At the r²SCAN level, a (0 1 0) slab of MnAl$_{2}$ [Fddd] (7.9 Å thin film) (remark: doubtful) shows a surface energy of 1.56 J/m². According to HSE12, a (11$\bar{2}$0) slab of KGdTe$_{2}$ [R$\bar{3}$m] (8.9 Å thin film) (remark: doubtful: it includes the strain energy of another functional's geometry) has a surface energy of 0.47 J/m². At the GGA-PBEsol level, a (1 0 0) slab of Ti$_{5}$In$_{2}$Bi [I4/mmm] (10.4 Å thin film) shows a surface energy of 1.44 J/m². At the HISS level, a (1 0 0) slab of WRhNi$_{6}$ [I4/mmm] (9.1 Å thin film) (remark: doubtful: it includes the strain energy of another functional's geometry) shows a surface energy of 1.88 J/m². At the HSEsol level, the (100) surface of Mg3Hf2TiN6 [C2/m] (13.2 Å film) (remark: doubtful: it includes the strain energy of another functional's geometry) shows a surface energy of 1.29 J/m². At the HISS level, a (1 1 0) slab of Fe$_{2}$PtPdNi$_{2}$ [P4/mmm] (11.1 Å thin film) (remark: doubtful: it includes the strain energy of another functional's geometry) shows a surface energy of 1.41 J/m². According to HSE, a (1 0 0) slab of Sr$_{2}$Ni$_{3}$ [Immm] (4.2 Å thin film) (remark: doubtful: it includes the strain energy of another functional's geometry) has a surface energy of 0.83 J/m². According to GGA-PBEsol, a (0001) slab of Ta$_{3}$Te$_{4}$ [P6$_{3}$/m] (5.3 Å thin film) has a surface energy of 0.87 J/m².